Computed values

When the reaction [C4H9O3P]H* + RuCp2 → [C4H9O3P]Ru(C5H5)* + CpH (RuCp2 = bis(cyclopentadienyl)ruthenium) at a full inhibitor layer of butylphosphonic acid (bound by BuPO3H2 → PC4H10O3* + ½ H2; 5.6 per nm²) on TiN(100) (clean surface) (at a gas pressure of 10 Pa, in a 1.78 nm² simulation cell) is calculated with transition-state theory on optB88-vdW//r²SCAN+rVV10 (remark: not checked against measurements; from a constrained structure, not a true saddle; its electronic state is in doubt; the final products' energy is unknown; with estimated vibrations), the log10 of net reaction events per site per second at 150 °C, disregarding competing reactions is -100.4, the log10 of net reaction events per site per second at 250 °C, disregarding competing reactions is -81.2 and the log10 of net reaction events per site per second at 350 °C, disregarding competing reactions is -68.1.
We ran transition-state theory on rev-vdW-DF2//r²SCAN+rVV10 on the reaction O-H* + MoO2Br2 → O-MoO2Br* + HBr on amorphous Al2O3 with 7.2×10¹⁴ OH/cm² (at a gas pressure of 10 Pa, in a 1.11 nm² simulation cell) (remark: this method missed its lab check on sticking probabilities; includes a surface proton's move; one patch of a glass that a learned potential made; other bonds change too; the slab has a lower form) and found that its log10 of net reaction events per site per second at 150 °C, disregarding competing reactions is 4.2, its log10 of net reaction events per site per second at 250 °C, disregarding competing reactions is 4.1, its log10 of net reaction events per site per second at 350 °C, disregarding competing reactions is 4.1 and its log10 of net reaction events per site per second at 450 °C, disregarding competing reactions is 3.9.